Q: What does r2SCAN give for Fe3Ir (Immm)?
A: The product of resistivity and electron mean free path along the least favourable axis is 12.3 ×10⁻¹⁶ Ω m² and the transport spin polarization Pt is 47 %.

Q: What does r2SCAN give for EuOs4B4 (P4_2/n, #86)?
A: The product of resistivity and electron mean free path along the least favourable axis is 25.3 ×10⁻¹⁶ Ω m² and the transport spin polarization Pt is -16 %.

Q: What does r2SCAN give for Y2Ga2GeSi (Amm2, #38)?
A: The product of resistivity and electron mean free path along the least favourable axis is 28.7 ×10⁻¹⁶ Ω m².

Task: estimate the r2SCAN+rVV10 result for HfZrBiSb (P-6m2, #187).
Answer: product of resistivity and electron mean free path along the least favourable axis 55.1 ×10⁻¹⁶ Ω m²

Task: estimate the r2SCAN result for Mg8Pt2Ag (Imm2, #44).
Answer: product of resistivity and electron mean free path along the least favourable axis 15.5 ×10⁻¹⁶ Ω m²

Q: What does r2SCAN+rVV10 give for SrCa2YSe4 (P2/m)?
A: The product of resistivity and electron mean free path along the least favourable axis is 34.5 ×10⁻¹⁶ Ω m².

Q: What does r2SCAN give for VFeB4 (P6/mmm, #191)?
A: The product of resistivity and electron mean free path along the least favourable axis is 107 ×10⁻¹⁶ Ω m².

Q: What does r2SCAN give for Ta5Cr (C2/m)?
A: The product of resistivity and electron mean free path along the least favourable axis is 12.9 ×10⁻¹⁶ Ω m².

Q: What does r2SCAN give for Sc2Ni4Al3 (Cmce, #64)?
A: The product of resistivity and electron mean free path along the least favourable axis is 19.6 ×10⁻¹⁶ Ω m².

Q: What does r2SCAN+rVV10 give for BaAg2BiSb (P4/nmm, #129)?
A: The product of resistivity and electron mean free path along the least favourable axis is 163 ×10⁻¹⁶ Ω m².

Q: What does r2SCAN give for SrFeGaP (P4/nmm, #129)?
A: The product of resistivity and electron mean free path along the least favourable axis is 163 ×10⁻¹⁶ Ω m².

Q: What does r2SCAN give for Hf3CoN (Cmcm)?
A: The product of resistivity and electron mean free path along the least favourable axis is 38.7 ×10⁻¹⁶ Ω m² and the transport spin polarization Pt is 18 %.

Q: What does r2SCAN+rVV10 give for La4PdSe3 (P2/c, #13)?
A: The product of resistivity and electron mean free path along the least favourable axis is 52.0 ×10⁻¹⁶ Ω m².

Q: What does r2SCAN give for Sr3Zn8In3 (Immm)?
A: The product of resistivity and electron mean free path along the least favourable axis is 24.7 ×10⁻¹⁶ Ω m².

Task: estimate the r2SCAN result for Nb4Mo3Mn (P4/mmm, #123).
Answer: product of resistivity and electron mean free path along the least favourable axis 29.5 ×10⁻¹⁶ Ω m²

Q: What does r2SCAN give for Sc4SiS2 (Cmcm, #63)?
A: The product of resistivity and electron mean free path along the least favourable axis is 30.2 ×10⁻¹⁶ Ω m².

Q: What does r2SCAN give for Zn13Ga3 (Amm2, #38)?
A: The product of resistivity and electron mean free path along the least favourable axis is 14.3 ×10⁻¹⁶ Ω m².

Q: What does r2SCAN give for Li3CaCoN3 (R-3, #148)?
A: The product of resistivity and electron mean free path along the least favourable axis is 210 ×10⁻¹⁶ Ω m² and the transport spin polarization Pt is 100 %.

Task: estimate the r2SCAN result for MgAu4Zn2 (I4/mmm, #139).
Answer: product of resistivity and electron mean free path along the least favourable axis 14.4 ×10⁻¹⁶ Ω m²

Task: estimate the r2SCAN result for La2NiRh2Si3 (Amm2, #38).
Answer: product of resistivity and electron mean free path along the least favourable axis 25.6 ×10⁻¹⁶ Ω m²

Task: estimate the r2SCAN result for La5Pt2Ge5 (C2/m).
Answer: product of resistivity and electron mean free path along the least favourable axis 58.9 ×10⁻¹⁶ Ω m²

Q: What does r2SCAN+rVV10 give for Eu5Bi3 (P6_3/mcm, #193)?
A: The product of resistivity and electron mean free path along the least favourable axis is 338 ×10⁻¹⁶ Ω m² and the transport spin polarization Pt is 89 %.

Task: estimate the r2SCAN result for SrAu6Ge2 (P4/mmm, #123).
Answer: product of resistivity and electron mean free path along the least favourable axis 17.9 ×10⁻¹⁶ Ω m²

Q: What does r2SCAN give for PdGeAs4 (P21/c)?
A: The product of resistivity and electron mean free path along the least favourable axis is 59.1 ×10⁻¹⁶ Ω m².